Computed values

With B3LYP-D4/C-PCM with 12 explicit outer waters, we obtain for [BiCl₂(H₂O)₆]+ in aqueous media (dodecahedral geometry, singlet state) an av. Bi–Cl bond distance of 2.791 Å, a ⟨r(Bi–OH2)⟩ of 2.596 Å, a count of donated hydrogen bonds to outer-sphere water of 12 and a number of solute–outer water hydrogen bonds with the solute as acceptor of 8.